GGA-PBE gives rocksalt scandium antimonide (001) [Fm$\bar{3}$m, No. 225] (film 8.8 angstroms in thickness) a mean distance to the closest neighbouring atom of 2.893 Å, a vertical distance between the film's topmost and bottommost nuclei of 6.115 Å and a closest atom–atom distance of 2.835 Å.